Computed values

Crystal  Space group  Case  Method  Result
Li2MgHgN2  R3m  -  GGA-PBEsol  mean atomic volume 12 Å³ per atom
Ta2Nb2AsBi3  Pmm2  -  r2SCAN meta-GGA  lowest zone-centre optic mode frequency (negative when imaginary) 40.80 1/cm
CsCl-type CoSi  Pm-3m  -1.5% biaxial strain in the (001) plane  WC  magnetization M 0.2 μB per atom
TiPtSe4  P-3m1  -  r²SCAN+D3(BJ)-ATM  E_form -0.9 eV/atom